cubic intermetallic LuPd₃ (Pm3̄m, #221), neutral vacant Lu site (VLu), 32-atom cell, Lu-rich growth conditions / r²SCAN / formation energy E_f: 5.62 eV
trigonal CdZnSeTe (P3m1, #156), neutral Cd-on-Te antisite (CdTe), 36-atom simulation cell, with respect to the elemental phases / LDA (remark: doubtful: it includes the strain energy of another functional's geometry) / formation energy E_f: 3.18 eV
Y2Sc3N5 (Immm) / PBE / bulk modulus B0: 178 GPa
trigonal Al₆P₅N (P31m, #157), neutral vacant Al site (VAl) (site 3 of 3), 36-atom simulation cell, with respect to the elemental phases / PET-OMat-S (machine-learned potential) / formation energy E_f: 4.49 eV
ScSbSe₂Te, 2D sheet / PBEsol (remark: doubtful) / electron affinity: 4.07 eV
rhombohedral indium gallium oxide In₃GaO₆ (R3, #146), neutral In self-interstitial (Inᵢ), 40-atom simulation cell, with respect to the elemental phases / SevenNet-l3i5 (machine-learned potential) / formation energy E_f: 4.74 eV
tetragonal tungsten titanium oxide WTiO₄ (I4̄m2, #119), (100) face, 3.9 Å slab / WC / WF: 3.87 eV
AgGaSeTe (P3m1) / PBE+D3(BJ) / electronic DOS in a window of about ±0.2 eV centered on the Fermi energy: 0.361 states/eV per atom / mean Fermi velocity ⟨vF⟩: 6.362 10⁵ m/s
Ca2Au2Pb (P4/mbm), (100) surface, 11.9 Å film / LDA / surface formation energy: 1.16 J/m²
monoclinic Ga₃Al₃As₂P₄ (Cm, #8) / PBE+D3(BJ) (remark: doubtful: it includes the strain energy of another functional's geometry) / excess enthalpy over a mechanical mixture of P1 GaAlAs₂ and P1 GaAlP₂: 7.077 meV atom⁻¹
trigonal intermetallic IrCo₂Pt₃ (P3̄m1, #164) / PBE / electronic DOS in a window of about ±0.4 eV centered on the Fermi energy: 1.218 states/eV per atom / near-EF spin polarization: -33.87 % / maximum local spin moment: 1.888 μB
orthorhombic Ag₃Sn, (100) face, 4.8 Å slab / PBE / WF: 4.38 eV
orthorhombic SnSi₂Ge₃ (Imm2, #44), (010) face, slab thickness 12.1 Å, H-passivated / LDA / electron affinity: 3.39 eV
monoclinic intermetallic PdNi (C2/m, #12) / MACE-MPA-0 (machine-learned potential) / frequency of the lowest Γ-point optical mode (negative values denote imaginary frequencies): 87.14 cm⁻¹
AgBiMo2O8 (I-4), Pb substituting for Ag, 1 in 4 / PBEsol / maximum local spin moment: 0.068 μB
germanium-I / PBEsol / unit-cell edge length a: 5.688 angstrom [measured: a = 5.658 Å (diamond, table headed low temperature)]
hexagonal indium scandium sulfide InScS₃ (P6₃/mmc, #194), (101̄0) face, 7.2 Å slab / rev-vdW-DF2 / IP: 6.30 eV
zinc-blende aluminium phosphide (F4̄3m, #216), (110) face, 5.8 Å slab / PW91 (remark: doubtful: it includes the strain energy of another functional's geometry) / surface formation energy: 1.00 J/m²
GaAlInP3 (P3m1) / PBEsol+D3(BJ) (remark: doubtful: it includes the strain energy of another functional's geometry) / ΔHf: -0.31 eV/atom
orthorhombic Ga₃As₂Sb (Imm2, #44) / PBE (remark: doubtful: it includes the strain energy of another functional's geometry) / ΔHf: -0.26 eV/atom
ZrPtS2Se2 (Pm), sheet, 1 layer / r2SCAN+rVV10 (remark: doubtful) / electron affinity: 5.29 eV
trigonal intermetallic Rb₂Hg₇ (P3̄m1, #164) / PBEsol / electronic DOS in a window of about ±0.4 eV centered on the Fermi energy: 0.352 states/eV per atom
wurtzite boron nitride, (101̄0) face, 6.6 Å slab / HSE06@PBE / IP: 6.53 eV
monoclinic hafnium vanadium sulfide HfVS₄ (P2/m, #10), 2D sheet, thickness 1 layer / PBE+D3(BJ) / net spin moment: 0.17 μB per atom